iridium trioxide [R-3c], neutral O vacancy (V_O), O-rich conditions by r2SCAN meta-GGA → defect formation energy 1.93 eV
DyRuSi [Pnma], neutral Dy vacancy (V_Dy), Dy-rich conditions by r2SCAN meta-GGA → defect formation energy 3.55 eV